{"formula": "HfO2", "sg": "Pbcn", "xc": "TPSS", "conduction-band effective mass [m₀]": 0.97}
{"formula": "RbLi2InCl6", "sg": "R-3", "xc": "PBEsol", "conduction-band effective mass [m₀]": 0.77}
{"formula": "SrGaNbO5", "sg": "C2/c", "xc": "r2SCAN", "conduction-band effective mass [m₀]": 0.94}
{"formula": "HgTeCl", "sg": "P-1, triclinic", "case": "nanosheet, layer number N = 1", "xc": "LDA", "conduction-band effective mass [m₀]": 0.36}
{"formula": "ZrBrCl", "sg": "R3m", "case": "sheet, 2 layers", "xc": "r2SCAN", "conduction-band effective mass [m₀]": 0.87}
{"formula": "AuSrP", "sg": "P213, cubic", "xc": "PBEsol", "conduction-band effective mass [m₀]": 0.49}
{"formula": "Zn3P2O8", "sg": "P-1, triclinic", "xc": "r2SCAN", "conduction-band effective mass [m₀]": 0.43}
{"formula": "Zn2HgMg2Se5", "sg": "I-4m2, tetragonal", "xc": "SOGGA", "conduction-band effective mass [m₀]": 0.10}
{"formula": "ZrTeS4", "sg": "P2/m, monoclinic", "case": "nanosheet, 4L", "xc": "rVV10", "remark": "doubtful", "conduction-band effective mass [m₀]": 0.38}
{"formula": "BaSrBi2O5", "sg": "Pnma", "xc": "r2SCAN", "conduction-band effective mass [m₀]": 0.59}
{"formula": "SnCdCl6", "sg": "R-3, rhombohedral", "xc": "PBEsol", "conduction-band effective mass [m₀]": 0.45}
{"formula": "Al5P2Sb3", "sg": "Imm2", "xc": "r2SCAN", "conduction-band effective mass [m₀]": 0.36}
{"formula": "GaInS2", "sg": "P63mc, hexagonal", "case": "nanosheet, 2L", "xc": "r2SCAN+D4", "conduction-band effective mass [m₀]": 0.22}
{"formula": "In4Se3S", "sg": "P2/m, monoclinic", "case": "nanosheet, 2L", "xc": "rVV10", "conduction-band effective mass [m₀]": 0.16}
{"formula": "Sr3BaS4", "sg": "P4/mmm, tetragonal", "xc": "r2SCAN+D3(BJ)", "conduction-band effective mass [m₀]": 0.44}
{"formula": "TaS2H", "sg": "R3m, rhombohedral", "xc": "LDA", "conduction-band effective mass [m₀]": 0.59}
{"formula": "Zr2SrBaO6", "sg": "I-42m, tetragonal", "xc": "PBEsol", "conduction-band effective mass [m₀]": 0.70}
{"formula": "RhTeBr", "sg": "C2/m", "case": "sheet, 1 layer", "xc": "r2SCAN+D3(BJ)-ATM", "conduction-band effective mass [m₀]": 0.38}
{"formula": "Cd3MgSeTe3", "sg": "P3m1, trigonal", "xc": "PBEsol", "conduction-band effective mass [m₀]": 0.09}
{"formula": "Mo3S2Se3Te", "sg": "Cm, monoclinic", "xc": "rVV10", "remark": "doubtful", "conduction-band effective mass [m₀]": 0.66}
{"formula": "Mg5SrSe2S4", "sg": "C2, monoclinic", "xc": "PBEsol", "remark": "doubtful", "conduction-band effective mass [m₀]": 0.42}
{"formula": "Mg3S2Te", "sg": "Cm, monoclinic", "xc": "LDA", "conduction-band effective mass [m₀]": 0.22}
{"formula": "CdCa2I6", "sg": "P-31m, trigonal", "case": "nanosheet, 2L", "xc": "LDA", "remark": "doubtful", "conduction-band effective mass [m₀]": 0.65}
{"formula": "Mo2Nb2O11", "sg": "R-3m, rhombohedral", "xc": "mTASK", "conduction-band effective mass [m₀]": 0.71}